Computed values

| compound | space group | theory | remark | Sr3GaO–Sr3AlO mixing energy (Pm-3m endmembers as reference) [meV atom⁻¹] |
|---|---|---|---|---|
| Sr6AlGaO2 | Fm-3m | BLYP | doubtful: the cell and its end members may not have kept one structure | 0.001 |